First-principles data

InAl4P5 [I-4m2], Sn substituting for In, 1 in 5 by DFT (r2SCAN) => ΔE_sub 1.66 eV
InGa3Al2N6 [P3m1, no. 156], Cd-on-Ga substitution (CdGa) (site 1 of 3), 1 in 12 by DFT-PBEsol => ΔE_sub 3.52 eV
Sc8Ta [I4/mmm, no. 139], (001) slab, 4.5 Å film by HSE03 => calculated energy gap 0.00 eV
Pd3Cu [Pm-3m, no. 221] by DFT-PBEsol (remark: doubtful) => mean magnitude of the group velocity on the Fermi surface 3.366 10⁵ m/s